Within r²SCAN+rVV10, initially bare monoclinic ZrO2(-111), after adsorbing 6.8 HCl per nm² (1.33 nm² cell) (remark: a rebuilt layer, which a real surface needn't reach; from a provisional projection) is found to have a mean Cl-Zr ICOHP (added Cl bonded to 1 Zr) of -3.52 eV and a mean Cl-Zr bond order ICOBI (added Cl bonded to 1 Zr) of 0.59.